Ba<sub>2</sub>NbRuO<sub>6</sub> (barium niobium ruthenium oxide) (space group Fm-3m) / PW91 / ΔE<sub>f</sub>: -2.54 eV per atom
cooperite (PtS) / RPBE (remark: doubtful: it includes the strain energy of another functional's geometry) / ΔE<sub>f</sub>: -0.35 eV per atom [lab value: formation enthalpy = -81.6 kJ/mol (cooperite)]
Si<sub>3</sub>C<sub>2</sub>Ge (space group C2) / PBE (remark: doubtful: it includes the strain energy of another functional's geometry) / ΔE<sub>f</sub>: 0.13 eV per atom
EuS (space group Fm-3m) / r2SCAN (remark: doubtful: it includes the strain energy of another functional's geometry) / ΔE<sub>f</sub>: -2.46 eV per atom [lab value: formation enthalpy = -451.9 kJ/mol (cubic, 298 K)]
NiPt<sub>2</sub>Pd<sub>3</sub>Si<sub>3</sub> (nickel platinum palladium silicide) (space group Amm2) / LDA (remark: doubtful: it includes the strain energy of another functional's geometry) / ΔE<sub>f</sub>: -0.71 eV per atom
Pd<sub>7</sub>PtGe<sub>4</sub>Si<sub>4</sub> (space group Pm) / PBE (remark: doubtful: it includes the strain energy of another functional's geometry) / ΔE<sub>f</sub>: -0.46 eV per atom
MgZnCd<sub>2</sub>O<sub>4</sub> (magnesium zinc cadmium oxide) (space group Amm2) / PBE (remark: doubtful: it includes the strain energy of another functional's geometry) / ΔE<sub>f</sub>: -1.46 eV per atom
Ti<sub>4</sub>N<sub>4</sub>Cl<sub>3</sub>Br (space group Fmm2) / LDA (remark: doubtful: it includes the strain energy of another functional's geometry) / ΔE<sub>f</sub>: -1.82 eV per atom
In<sub>5</sub>GaSb<sub>6</sub> (indium gallium antimonide) (space group Pm) / RPBE (remark: doubtful: it includes the strain energy of another functional's geometry) / ΔE<sub>f</sub>: -0.14 eV per atom
Hf<sub>3</sub>Zr<sub>2</sub>S<sub>9</sub>Se (space group Cm) / r2SCAN+D3(BJ)-ATM (remark: doubtful: it includes the strain energy of another functional's geometry) / ΔE<sub>f</sub>: -1.85 eV per atom
Ge<sub>11</sub>Si (space group P3m1) / PBEsol / ΔE<sub>f</sub>: 0.01 eV per atom
cotunnite-type CaH2 (space group Pnma) / PBE+D3 (remark: doubtful: it includes the strain energy of another functional's geometry) / ΔE<sub>f</sub>: -0.62 eV per atom [lab value: formation enthalpy = -186.2 kJ/mol (298 K)]